r2SCAN+rVV10 gives an I atom (bonded to Hf; one of 4 alike) of intact adsorbed HfI4 on a-SiO$_{2}$ with 2.1 OSiMe3/nm² and 2.1 OH/nm² (coverage 0.69 per nm²) (remark: one small patch, and a learned potential made the glass; the surface is metastable, as it has a lower form) a bond distance R(I–Hf) of 2.79 Å and a perpendicular height above the outermost heavy atom of the adsorbate-free substrate of 0.0 Å.